With PET-OMAD-S+D3(BJ) (machine-learned potential), we obtain for Mg2SiSe4 (Fd-3m) (remark: without LO-TO splitting) a maximum zone-center phonon frequency (no LO-TO splitting) of 406 cm^-1.

With PET-OMat-S (machine-learned potential), we obtain for WTiCSi (Pmm2) (remark: without LO-TO splitting) a maximum zone-center phonon frequency (no LO-TO splitting) of 599 cm^-1.

Calculations on α′-Ag3In (Pm-3m) (-1.5% biaxial strain in the (001) plane) with MACE-MPA-0 (machine-learned potential) (remark: without LO-TO splitting) yield a maximum zone-center phonon frequency (no LO-TO splitting) of 138 cm^-1.

Calculations on WPtSi (F-43m) with DFT-r2SCAN (remark: without LO-TO splitting) yield a maximum zone-center phonon frequency (no LO-TO splitting) of 251 cm^-1.